Simulation summary

Calculations on AuNb$_{4}$(001) surface [C2/m, #12] (10.8 Å thick layer) with DFT-r2SCAN yield a vacuum work function of 3.69 eV.

Calculations on Zn$_{2}$CdMg$_{3}$Te$_{6}$ [Cm, #8] with AM05 (remark: doubtful: it includes the strain energy of another functional's geometry) yield a formation energy of -0.59 eV atom⁻¹.

Calculations on zinc-site gold (next to 4 Ag and 8 Zn) in Zn$_{5}$Ag$_{4}$ [I4/mmm, #139] (site fraction 1/15) with r²SCAN+rVV10 yield a substitution energy E$_{sub}$ of -0.20 eV.

With DFT-HSE06, we obtain for AlZn$_{2}$AgLa$_{4}$(10$\bar{1}$0) surface [R$\bar{3}$m, #166] (7.6 Å thick layer) (remark: doubtful: it includes the strain energy of another functional's geometry) a specific surface energy of 0.96 J m-2.

With DFT-r2SCAN, we obtain for TaCsSBr$_{4}$(100) surface [C2, #5] (11.3 Å thick layer) (remark: doubtful: it includes the strain energy of another functional's geometry) a specific surface energy of 0.04 J m-2.

With PET-OMAD-S (machine-learned potential), we obtain for Mg$_{4}$Hg$_{2}$SSe$_{5}$ [Cm, #8] a Debye temperature from elastic wave velocities of 183.8 K.

With DFT-PBEsol, we obtain for the (010) surface of C54 TiGe2 [Fddd] (4.3 Å film) a density of states N(E) averaged over approximately E$_{F}$ ± 0.2 eV of 0.731 states/eV per atom.

Calculations on Ba$_{2}$Se$_{3}$(010) surface [Cmc2$_{1}$, #36] (13.2 Å thick layer) with DFT-HSE06 yield a calculated bandgap energy of 2.21 eV.

Calculations on GaTaHfC [P$\bar{3}$m1, #164] with SevenNet-0 (machine-learned potential) yield a C44 of 57.25 GPa, a ν$_{H}$ of 0.322, an aggregate compressional wave velocity V$_{P}$ of 4.188 km s⁻¹, a transverse elastic wave velocity in the polycrystal of 2.147 km s⁻¹ and a Debye temperature from elastic wave velocities of 287.0 K.

Calculations on orthorhombic lanthanum yttrium oxide(001) surface (5.8 Å thick layer) with WC (remark: doubtful: it includes the strain energy of another functional's geometry) yield a specific surface energy of 1.25 J m-2.

Calculations on aluminum-site germanium (next to 1 As and 3 P) in Al$_{3}$Ga$_{3}$P$_{5}$As [P2, #3] (site fraction 1/6) with MS0 (remark: doubtful: it includes the strain energy of another functional's geometry) yield a substitution energy E$_{sub}$ of 2.45 eV.

Calculations on a neutral antimony-on-phosphorus antisite defect in B$_{4}$PAs$_{2}$Sb [R3m, #160] (32-atom supercell, referenced to the pure elements) with r²SCAN+D4 yield a ΔE$_{f}$ of 1.59 eV.

Calculations on a neutral Ga-on-Pt antisite (site 1 of 4) in Ca2Pt7GaP3 [I-4m2] (26-atom cell, from the pure elements) with MACE-MPA-0 (machine-learned potential) yield a ΔE$_{f}$ of 0.74 eV.

With DFT-r2SCAN, we obtain for a neutral arsenic-on-indium antisite defect (site 3 of 3) in In$_{6}$N$_{5}$As [P31m, #157] (36-atom supercell, referenced to the pure elements) a ΔE$_{f}$ of 2.19 eV.

With DFT-r2SCAN, we obtain for scandium-site niobium in Au$_{2}$RhSc [P4/mmm, #123] (site fraction 1/8) a density of states N(E) averaged over approximately E$_{F}$ ± 0.4 eV of 0.367 states/eV per atom.

With DFT-r2SCAN, we obtain for NiPdCo$_{3}$Fe$_{5}$ [P4mm, #99] (remark: doubtful: it relaxed to a cell whose proportions differ from the given one's by over 8%) a transverse elastic wave velocity in the polycrystal of 2.741 km s⁻¹ and a Debye temperature from elastic wave velocities of 401.0 K.

Calculations on Zr$_{3}$Hf$_{2}$N$_{4}$ [P$\bar{3}$m1, #164] with DFT-r2SCAN yield a density of states N(E) averaged over approximately E$_{F}$ ± 0.4 eV of 0.411 states/eV per atom.

With TASK, we obtain for silicon-site rhenium (site 1 of 2) in 4H-silicon carbide [P6$_{3}$mc, #186] (site fraction 1/16) a net spin magnetization integrated over the cell of 1 μ_B and a largest local magnetic moment (spin contribution) of 0.765 μ_B.

With HSE12s, we obtain for PdLaGe$_{2}$Si(100) surface [I4mm, #107] (6.7 Å thick layer) a calculated bandgap energy of 0.00 eV.

With DFT-r2SCAN, we obtain for InAgAu [I4mm, #107] an a-axis lattice constant of 3.629 Å and a lattice parameter c of 8.744 Å.

Calculations on PtNiSc$_{2}$Se$_{7}$ [Imma, #74] with DFT-PBEsol yield a formation energy of -0.85 eV atom⁻¹.

With DFT-PBEsol, we obtain for Cd$_{3}$CaO$_{2}$S$_{2}$ [Pmm2, #25] a highest Γ-point phonon frequency of the simulation cell of 452.2 1/cm and a hole effective mass (harmonic mean over directions) of 0.686 mₑ.

Calculations on zinc-site aluminum in MnBi$_{2}$ZnO$_{6}$ [R3, #146] (site fraction 1/4) with PBEsol+DMFT yield a long-time d-shell moment in the paramagnet (maximum over sites) of 3.886 μ_B and a highest instantaneous on-site magnetic moment of the d electrons of 3.973 μ_B.

With DSH, we obtain for oxygen-site arsenic in 2H-CuYO$_{2}$ (site fraction 1/16) a net spin magnetization integrated over the cell of 1 μ_B.